compound & symmetry & functional & remark & result \\
\hline
cubic Hg$_{2}$Nb$_{2}$O$_{7}$ & Fd-3m, No. 227 & DFT (r2SCAN) & - & enthalpy of formation -2.00 eV/atom \\
ZnO, doped with 10^16 cm⁻³ Li, grown at 800 °C with anion share 1 and 10^0 bar of hydrogen, annealed at 800 °C & - & VASP (PBEsol) & hydrogen from H2 or its compound with the anion, whichever gives it the lower chemical potential & electronic chemical potential μ$_{e}$ at T = 300 K 0.252 eV; acceptor binding energy 0.234 eV; log₁₀ of the solute saturation concentration in cm⁻³ 20.86; supersaturation Δμ -1.47 eV \\
orthorhombic GaSnZr & Cmmm, No. 65 & DFT (r2SCAN) & - & mass per unit volume 7.52 g/cm3; formation energy with respect to competing phases 58 meV/atom; cohesive energy of the solid 4.40 eV/atom; electronic DOS g(E$_{F}$) 0.28 per eV per atom \\
LaCoNi4 & Cmmm & DFT (r2SCAN) & - & mean atomic volume 14.2 Å³/atom \\